Cd3MnSe4 (#160)
functional: r2SCAN+rVV10
remark: not the ground state
volume: 27.6 Å^3/atom

ZnCd4SSe4 (Imm2)
functional: r2SCAN
volume: 26.8 Å^3/atom

phi-AgIn2 (I4/mcm), at 0.5 GPa
functional: r2SCAN
relative volume variation: -0.799 %

Al4AsSb3 (#121)
functional: LDA
remark: doubtful
conduction-band effective mass: 0.23 m0